Simulation summary

* one Sn atom filling a single Mo vacancy 5.0 Å beneath the Si-terminated (112) facet of tetragonal-phase MoSi$_{2}$: rev-vdW-DF2 (remark: this method missed its lab check on pure metals) substitution energy (Sn taken from solid α-Sn, Mo returned to solid Mo) 4.83 eV
* substitutional As at the Al site 4.2 Å below the Al/Ni-terminated NiAl(110) surface: RPBE on rescaled rev-vdW-DF2 geometries (remark: the same calculation in rev-vdW-DF2 missed its lab check on pure metals) substitution energy (As taken from gaseous AsH3 minus 3/2 H2, Al returned to solid Al) 1.34 eV
* Sn_Ru substitutional defect in the outermost plane of the stepped Ru(10$\bar{1}$5) facet: RPBE on rescaled rev-vdW-DF2 geometries (remark: the same calculation in rev-vdW-DF2 missed its lab check on pure metals) substitution energy (Sn taken from solid α-Sn, Ru returned to solid Ru) -2.08 eV, segregation energy (from the like site 3.9 Å deep, negative if this site is favored) -2.78 eV
* Ag_Ti substitutional defect in amorphous Ti$_{35}$Al$_{15}$N$_{50}$, mean over sites: r²SCAN (remark: not checked against measurements; a learned potential made the glass) substitution energy (against bulk Ag and bulk Ti) 3.59 eV
* N in place of one Ti atom 0.2 Å below the TiN(100) surface, N relaxes off the site: RPBE on rescaled rev-vdW-DF2 geometries (remark: the same calculation in rev-vdW-DF2 missed its lab check on pure metals; metastable, as the impurity lies over 1 eV lower away from the site) substitution energy (N taken from gaseous NH3 minus 3/2 H2, Ti returned to solid Ti) 6.68 eV
* one copper atom incorporated on the iridium sublattice of IrAl at 4.4 Å below the Al/Ir-terminated (110) face: rev-vdW-DF2 (remark: this method missed its lab check on pure metals) substitution energy (Cu taken from solid Cu, Ir returned to solid Ir) 1.50 eV
* Ir(111) with one Ir atom 4.4 Å below the surface replaced by Cl: RPBE on rescaled rev-vdW-DF2 geometries (remark: the same calculation in rev-vdW-DF2 missed its lab check on pure metals) substitution energy (Cl taken from gaseous HCl minus ½ H2, Ir returned to solid Ir) 5.44 eV
* substitutional I at a top-layer Al site of the Al-terminated Al$_{3}$Ti(110) surface, I relaxes off the site: BEEF-vdW on rescaled rev-vdW-DF2 geometries (remark: the same calculation in rev-vdW-DF2 missed its lab check on pure metals) substitution energy (I taken from gaseous HI minus ½ H2, Al returned to solid Al) -0.54 eV, segregation energy (from the like site 5.4 Å deep, negative if this site is favored) -2.72 eV
* manganese replacing one host atom in the outermost plane of the copper (111) surface: rev-vdW-DF2 (remark: this method missed its lab check on pure metals) substitution energy (Mn taken from a free Mn atom, Cu returned to solid Cu) -3.39 eV, segregation energy (from the like site 4.1 Å deep, negative if this site is favored) 0.04 eV
* Al/Ru-terminated (110) face of RuAl with one arsenic atom substituted at a top-layer aluminum site: BEEF-vdW on rescaled rev-vdW-DF2 geometries (remark: the same calculation in rev-vdW-DF2 missed its lab check on pure metals) substitution energy (As taken from gaseous AsH3 minus 3/2 H2, Al returned to solid Al) -0.96 eV, segregation energy (from the like site 4.2 Å deep, negative if this site is favored) -0.94 eV
* S_Ti point defect 1.3 Å beneath the Al-terminated (110) surface of γ-TiAl, indices of the four-atom cell: BEEF-vdW on rescaled rev-vdW-DF2 geometries (remark: the same calculation in rev-vdW-DF2 missed its lab check on pure metals) substitution energy (S taken from gaseous H2S minus H2, Ti returned to solid Ti) 0.00 eV, segregation energy (from the like site 4.2 Å deep, negative if this site is favored) -0.43 eV
* germanium incorporated at one Si lattice site 0.4 Å beneath the TaSi$_{2}$(10$\bar{1}$2) surface (Si-terminated): RPBE on rescaled rev-vdW-DF2 geometries (remark: the same calculation in rev-vdW-DF2 missed its lab check on pure metals) substitution energy (Ge taken from solid Ge, Si returned to solid Si) -0.16 eV, segregation energy (from the like site 4.2 Å deep, negative if this site is favored) -0.70 eV
* Pd(100) with one Pd atom 3.9 Å below the surface replaced by Si: r2SCAN+rVV10 on rescaled rev-vdW-DF2 geometries (remark: the same calculation in rev-vdW-DF2 missed its lab check on pure metals) substitution energy (Si taken from solid Si, Pd returned to solid Pd) -2.05 eV
* I in place of one Si atom 4.2 Å below the Si-terminated MnP-type RhSi(011) surface, axes b < a < c: BEEF-vdW on rescaled rev-vdW-DF2 geometries (remark: the same calculation in rev-vdW-DF2 missed its lab check on pure metals; a whole plane shifted sideways, so it may depend on the slab's size) substitution energy (I taken from gaseous HI minus ½ H2, Si returned to solid Si) 3.13 eV
* substitutional C at the Al site 2.5 Å below the Al/Sc-terminated Al$_{3}$Sc(111) surface, C relaxes off the site: rev-vdW-DF2 (remark: this method missed its lab check on pure metals) substitution energy (C taken from gaseous CH4 minus 2 H2, Al returned to solid Al) 3.03 eV, segregation energy (from the like site 4.9 Å deep, negative if this site is favored) -0.19 eV
* Si-terminated (112) slab of tetragonal WSi$_{2}$ with Pt substituted at one Si site 0.5 Å below the surface: RPBE on rescaled rev-vdW-DF2 geometries (remark: the same calculation in rev-vdW-DF2 missed its lab check on pure metals) substitution energy (Pt taken from solid Pt, Si returned to solid Si) -0.64 eV, segregation energy (from the like site 4.4 Å deep, negative if this site is favored) -2.49 eV
* Rh(100) with one Rh atom 3.7 Å below the surface replaced by F: RPBE on rescaled rev-vdW-DF2 geometries (remark: the same calculation in rev-vdW-DF2 missed its lab check on pure metals) substitution energy (F taken from gaseous HF minus ½ H2, Rh returned to solid Rh) 3.84 eV
* Ag_Ru substitutional defect in amorphous Ru$_{70}$Ta$_{30}$, mean over sites: PBEsol on r2SCAN geometries (remark: not checked against measurements; a learned potential made the glass) substitution energy (against bulk Ag and bulk Ru) 1.38 eV
* Al(111) with one Al atom 4.7 Å below the surface replaced by Cu: rev-vdW-DF2 (remark: this method missed its lab check on pure metals) substitution energy (Cu taken from solid Cu, Al returned to solid Al) -0.07 eV
* O in place of one Al atom in the top plane of the Al/Co-terminated CoAl(110) surface, O relaxes off the site: RPBE on rescaled rev-vdW-DF2 geometries (remark: the same calculation in rev-vdW-DF2 missed its lab check on pure metals; metastable, as the impurity lies lower away from the site) substitution energy (O taken from gaseous H2O minus H2, Al returned to solid Al) 2.70 eV, segregation energy (from the like site 4.1 Å deep, negative if this site is favored) -2.04 eV
* Ag on Cu's site in amorphous Cu50Zr50, mean over sites: r²SCAN (remark: not checked against measurements; a learned potential made the glass) substitution energy (against bulk Ag and bulk Cu) 0.58 eV
* Mo(110) with one Mo atom 4.4 Å below the surface replaced by Nb: BEEF-vdW on rescaled rev-vdW-DF2 geometries (remark: the same calculation in rev-vdW-DF2 missed its lab check on pure metals) substitution energy (Nb taken from solid Nb, Mo returned to solid Mo) -0.39 eV
* Nb(110) with one Nb atom 4.6 Å below the surface replaced by Br: r2SCAN+rVV10 on rescaled rev-vdW-DF2 geometries (remark: the same calculation in rev-vdW-DF2 missed its lab check on pure metals) substitution energy (Br taken from gaseous HBr minus ½ H2, Nb returned to solid Nb) 1.57 eV
* one bromine atom incorporated on the niobium sublattice of NbSi$_{2}$ at 0.7 Å below the silicon-terminated (10$\bar{1}$2) face, Br relaxes off the site: RPBE on rescaled rev-vdW-DF2 geometries (remark: the same calculation in rev-vdW-DF2 missed its lab check on pure metals; a host atom moved far off its site) substitution energy (Br taken from gaseous HBr minus ½ H2, Nb returned to solid Nb) 1.22 eV